DFT results

Formula; Symmetry; Method; Calculated band gap [eV]
YAlBr6; C2/c, monoclinic; HSE; 4.49
PbCu23GeAs7S32; Cm, monoclinic; r²SCAN; 0.00